Calculated properties

With DFT (PBEsol), we obtain for a (110) thin film of NiFe (~9 Å thick ({100} of the parent cubic lattice)) a magnetic moment per atom of 1.68 Bohr magnetons per atom.
With DFT-LDA, we obtain for RhCo (P-6m2) a magnetic moment per atom of 1.01 Bohr magnetons per atom.
Calculations on ZrVH₄ (R-3m) with LAK (remark: doubtful) yield a magnetic moment per atom of 0.31 Bohr magnetons per atom.
Calculations on FePt3Ni2 (P4/mmm) with r2SCAN meta-GGA yield a magnetic moment per atom of 0.99 Bohr magnetons per atom.
Calculations on a (10-10)-oriented surface of NiAs-type vanadium phosphide (8.1 Å slab) with MS2 (remark: doubtful) yield a magnetic moment per atom of 0.30 Bohr magnetons per atom.
Calculations on the (0001) surface of hexagonal Gd2O3 (P-3m1) (17.5 Å film) with LDA+U yield a magnetic moment per atom of 2.80 Bohr magnetons per atom.
Calculations on a (0001)-oriented surface of hcp cobalt (P6₃/mmc) (14.1 Å slab) with DFT (PBEsol) yield a magnetic moment per atom of 1.66 Bohr magnetons per atom.
With DFT (PBE), we obtain for a (001)-oriented surface of rutile vanadium dioxide (5.6 Å slab) a magnetic moment per atom of 0.33 Bohr magnetons per atom.